Computed values

DFT (r2SCAN) gives the W-N pair (W on Cu's site and interstitial N) in Cu [Fm-3m] (supercell of 108 sites, pair distance 3.15 Å, 3 shared host neighbours, N with 6 neighbouring Cu) a change in the relaxation volume on pairing of -0.3 Å³, a largest displacement of a host atom of 0.15 Å, a Bader charge of W of 0.56 e, a shortest W-Cu distance of 2.53 Å, a displacement of W off the lattice site of 0.07 Å and a Bader charge of N of -1.19 e.